Calculated properties

1. BaCaHgBi2 (Cmc21), (110) surface, 9.4 Å film: DFT (PBEsol) ⟨dNN⟩ 3.112 Å, slab thickness between the outermost nuclei 9.049 Å, minimum atomic pair distance r_min 2.904 Å
2. Mg2Ir2Al (Immm), (100) surface, 7.8 Å film: r2SCAN meta-GGA ⟨dNN⟩ 2.519 Å, slab thickness between the outermost nuclei 5.874 Å, minimum atomic pair distance r_min 2.384 Å
3. Mn2Co3Al (Cmmm), (010) surface, 5.9 Å film: DFT (PBEsol) ⟨dNN⟩ 2.405 Å, slab thickness between the outermost nuclei 3.906 Å, minimum atomic pair distance r_min 2.395 Å
4. tetragonal In₃Te (P4/mmm, #123), (110) slab, 5.6 Å thin film: r2SCAN meta-GGA ⟨dNN⟩ 3.252 Å, slab thickness between the outermost nuclei 3.386 Å, minimum atomic pair distance r_min 3.245 Å
5. tetragonal CaLaCo₄Ge₄ (P4/mmm, #123), (101) slab, 11.1 Å thin film: r2SCAN meta-GGA ⟨dNN⟩ 2.402 Å, slab thickness between the outermost nuclei 10.31 Å, minimum atomic pair distance r_min 2.167 Å
6. hexagonal Zr₂CoGa₃ (P6₃/mmc, #194), (10-10) slab, 4.5 Å thin film: r2SCAN meta-GGA ⟨dNN⟩ 2.645 Å, slab thickness between the outermost nuclei 3.292 Å, minimum atomic pair distance r_min 2.513 Å
7. tetragonal Zr₆MoRh (I4/mmm, #139), (100) slab, 11.6 Å thin film: r2SCAN meta-GGA ⟨dNN⟩ 2.832 Å, slab thickness between the outermost nuclei 9.286 Å, minimum atomic pair distance r_min 2.698 Å
8. tetragonal FeRh₅Ga₄ (P4/mmm, #123), (110) slab, 6.3 Å thin film: r2SCAN meta-GGA ⟨dNN⟩ 2.542 Å, slab thickness between the outermost nuclei 4.539 Å, minimum atomic pair distance r_min 2.492 Å
9. orthorhombic copper silver sulfide (Pnma, #62), (100) slab, 15.9 Å thin film: r2SCAN meta-GGA ⟨dNN⟩ 2.324 Å, slab thickness between the outermost nuclei 15.13 Å, minimum atomic pair distance r_min 2.234 Å
10. ThSi2 (P6/mmm), (11-20) surface, 12.3 Å film: r2SCAN meta-GGA ⟨dNN⟩ 2.601 Å, slab thickness between the outermost nuclei 10.28 Å, minimum atomic pair distance r_min 2.347 Å
11. L12 YPd₃ (Pm-3m, #221), (111) slab, 9.4 Å thin film: r2SCAN meta-GGA ⟨dNN⟩ 2.848 Å, slab thickness between the outermost nuclei 7.109 Å, minimum atomic pair distance r_min 2.841 Å
12. tetragonal MgPt₅Al₂ (I4/mmm, #139), (100) slab, 6.0 Å thin film: r2SCAN meta-GGA ⟨dNN⟩ 2.570 Å, slab thickness between the outermost nuclei 4.366 Å, minimum atomic pair distance r_min 2.464 Å